Calculated properties

Task: estimate the HSE result for tetragonal Cu2InBS4 (I-4, tetragonal) (elements: metals).
Answer: energy of the cheapest swap of two unlike atoms 1.02 eV

Q: What does LDA give for cubic intermetallic Pd7In (Fm-3m, cubic) (elements: metals)?
A: The energy of the cheapest swap of two unlike atoms is -0.03 eV.